Q: What does rev-vdW-DF2//r2SCAN+rVV10 give for the reaction AlCl3(g) → AlCl2* + Cl* (dissociative adsorption) at the two atoms of one dimer (bare Ge and bare Ge) on otherwise H-covered Ge(001) with a (2×1) reconstruction (2.56 nm² slab cell) (remark: r2SCAN+rVV10 missed its lab check on barriers; no saddle was found)?
A: The surface reaction barrier from the adsorbed reactant, E_act is 0.43 eV.

Q: What does HSE06-D3(BJ)//r2SCAN+rVV10 give for the reaction O-H* + In(acac)3 → O-In(acac)2* + Hacac (first ligand exchange) on hydroxylated rutile SnO2(110), with 4.7 terminal OH and 4.7 bridging OH per nm² (1.29 nm² cell) (remark: r2SCAN+rVV10 missed its lab check on barriers; crowded by its periodic images; sensitive to the slab's thickness; the saddle may be that of another motion)?
A: The surface reaction barrier from the adsorbed reactant, E_act is 0.21 eV, the apparent activation energy (TS relative to the separated reactants) is -1.37 eV and the reverse reaction barrier measured from an intermediate is 0.20 eV.

Task: estimate the HSE06-D3(BJ)//r2SCAN+rVV10 result for the reaction O-H* + InMe3 → O-InMe2* + CH4 (first ligand exchange) on hydroxylated wurtzite ZnO(10-10), with 3.0 terminal OH, 3.0 bridging OH and 3.0 H2O per nm² (1.34 nm² cell) (remark: r2SCAN+rVV10 missed its lab check on barriers; other bonds change too).
Answer: surface reaction barrier from the adsorbed reactant, E_act 0.68 eV and overall activation energy, largest rise from any state to a later one, with desorption included 0.68 eV

Q: What does r2SCAN+rVV10 give for the reaction O-Ta(NMe2)4* + NH3 → O-Ta(NH2)(NMe2)3* + HNMe2 (co-reactant's ligand exchange; following O-H* + Ta(NMe2)5 → O-Ta(NMe2)4* + HNMe2; the grafted Ta is bonded to one O of the surface) on silanol-terminated SiO2(101) in the α-cristobalite structure, αOH = 4.9 OH/nm² (single silanols only) (1.63 nm² slab cell) (remark: this method missed its lab check on barriers; a barrierless path may exist; a lower path may exist; the saddle may be that of another motion)?
A: The surface reaction barrier from the adsorbed reactant, E_act is 0.50 eV, the apparent activation energy (TS relative to the separated reactants) is -0.11 eV, the reverse reaction barrier measured from an intermediate is 0.82 eV and the overall activation energy, largest rise from any state to a later one, with desorption included is 1.15 eV.